According to r²SCAN, a Mo3NiB3(1 3 0) slab (space group Cmcm, #63) (spin polarisation off) has an E_vac − EF of 4.85 eV.
At the r2SCAN+rVV10 level, a BaThAl(0001) slab (space group R-3m, #166) shows an E_vac − EF of 2.87 eV.
According to r²SCAN, a RaNi2P4(2 1 1) slab (space group Immm, #71) (spin polarisation off) has an E_vac − EF of 3.69 eV.
According to r²SCAN, a SrThSc2IrGeN(0 0 1) slab (space group P4/nmm, #129) has an E_vac − EF of 1.79 eV.
According to r²SCAN, a Ti6TaRu7(07-72) slab (space group R-3, #148) has an E_vac − EF of 3.66 eV.
According to r²SCAN, a UCo2B2(1 0 3) slab (space group I4/mmm, #139) has an E_vac − EF of 3.26 eV.
At the r²SCAN level, a Sc5Pd4Pt5ZnSn4(1 2 0) slab (space group I-4, #82) shows an E_vac − EF of 4.05 eV.
According to r²SCAN, a TaNiPt2(2 1 3) slab (space group I4/mmm, #139) (spin polarisation off) has an E_vac − EF of 4.88 eV.
According to r²SCAN, the (10-1) surface of Sc2Rh3Ga9 (space group C2/c) has an E_vac − EF of 4.05 eV.
According to r²SCAN, a Zr2AuN(0 0 1) slab (space group Cmcm, #63) has an E_vac − EF of 3.69 eV.
According to r2SCAN+rVV10, a Sn2AsTe(0001) slab (space group R-3m, #166) has an E_vac − EF of 5.18 eV.
At the r²SCAN level, a TiNb3SiS4(1 0 0) slab (space group I4/mcm, #140) shows an E_vac − EF of 5.40 eV.